Calculations on rhombohedral AlTiV₂O₆ (space group R3, No. 146) with r2SCAN+U yield an EFG Vzz (Al) of 0.72 ×10²¹ V/m², an Al quadrupolar asymmetry parameter ηQ of 0.00, a magnitude of e²qQ/h at the Al site of 2.57 MHz, a highest zero-field quadrupole resonance frequency of the Al nuclei of 0.770 MHz, an EFG Vzz (Ti) of -0.21 ×10²¹ V/m² and a Ti quadrupolar asymmetry parameter ηQ of 0.00.